Calculated properties

formula; symmetry; method; remark; result
Al₂B₆N₅P₃; P3m1; SevenNet-0 (machine-learned potential); -; "C44 73.37 GPa; Poisson's ratio (Voigt–Reuss–Hill average) 0.390; isotropic aggregate V_P 9.585 km/s; v_t (polycrystal) 4.073 km/s; θ_D from elastic constants 654.1 K"
HgZn6S7; R3m; hybrid DFT (HSE06); doubtful: it includes the strain energy of another functional's geometry; formation energy from the elements -0.82 eV atom⁻¹